Computed values

With PBEsol, we obtain for a cluster of 6 Sn atoms on a MoSe2 monolayer (lowest-energy structure found, unreacted with the surface) (remark: the same calculation in r2SCAN+rVV10 missed its lab check; the program warned about an electronic state) an Eb = (E_slab + n E_atom − E_cluster/slab)/n of 2.97 eV.

Calculations on an O atom (bonded to 3 Ga; 2.74 Å from the defect) at an O vacancy (charge +2; the missing O was bonded to 3 Ga; nearest metals Ga at 2.2 Å, Ga at 2.6 Å, Ga at 2.9 Å, Ga at 3.1 Å and Ga at 3.1 Å) in a-InGaO (In:Ga = 1:5) with r²SCAN (remark: such values missed their lab check; a learned potential made the glass) yield a C_Q (e²qQ/h) of ¹⁷O of 7.01 MHz and an asymmetry ηQ of the quadrupole coupling tensor of 0.24.

With DD-PBE0 on HSE06 geometries, we obtain for W on Hf's site in HfO2 in Pca21 (charge -1, spin 3/2, about C1 symmetry) (remark: the electron may be partly the host's own) a total hafnium spin population of 0.15 electrons, a total oxygen spin population of 0.64 electrons and a total tungsten spin population of 2.21 electrons.

Calculations on Ge on Si's site next to interstitial Cu in diamond cubic Si in Fd-3m (charge 0, spin 1/2, about C2v symmetry, nucleus: Ge with 4 Si at 2.39 to 2.44 Å and 1 Cu at 2.79 Å, part of the defect, 2.79 Å from the atom with the most spin) with HSE06 (remark: probably depends on the cell's size) yield a spin density integrated over the atom's Voronoi cell of 0.009 electrons, a s contribution to the site's PAW-sphere spin magnetisation of 0.004 electrons, a p contribution to the site's PAW-sphere spin magnetisation of -0.001 electrons and a Nd↑ − Nd↓ in the atom's PAW sphere of 0.002 electrons.